compound  space group  case  theory  result  measured
Cr3WMo2C6  P3m1  neutral C vacancy (site 4 of 6), 48-atom cell  HSE03  density of states within about 0.4 eV of the Fermi energy 0.255 states/eV per atom  -
rhombohedral Ag₄Cu₃  R-3m  neutral point defect Nᵢ, 28-atom supercell  r2SCAN+SOC  density of states within about 0.4 eV of the Fermi energy 0.291 states/eV per atom  -
Ag2CrO2  P-3m1  neutral O vacancy, 35-atom cell  HSE  density of states within about 0.4 eV of the Fermi energy 0.091 states/eV per atom; spin polarisation of the electronic states near the Fermi level 40.44 %; cell spin magnetic moment 21.23 Bohr magnetons; largest single-site spin moment (m_max) 2.602 Bohr magnetons  -
Sc2Fe3Ir  R-3m  neutral Fe-on-Sc antisite, 24-atom cell  MVS  density of states within about 0.4 eV of the Fermi energy 0.452 states/eV per atom; spin polarisation of the electronic states near the Fermi level -23.86 %; cell spin magnetic moment 31.84 Bohr magnetons; largest single-site spin moment (m_max) 3.243 Bohr magnetons  -
rhombohedral CGe₂Si  R3m  point defect S_C, S doping level: 25%  MS2  density of states within about 0.4 eV of the Fermi energy 0.170 states/eV per atom  -
tetragonal Al₆Y  P4/nbm  neutral point defect Y_Al (5-fold site), 28-atom supercell  HSE  density of states within about 0.4 eV of the Fermi energy 0.324 states/eV per atom  -
Th3P4-type As₄Np₃  -  -  HSEsol  density of states within about 0.4 eV of the Fermi energy 0.201 states/eV per atom; spin polarisation of the electronic states near the Fermi level 51.93 %; largest single-site spin moment (m_max) 3.020 Bohr magnetons  ordered moment = 1.7 μB (for Np, 0 K, Mössbauer spectroscopy)
Mg6ZnAl  C2/m  Li substituting for Zn, 1 in 4  SCAN  density of states within about 0.4 eV of the Fermi energy 0.375 states/eV per atom  -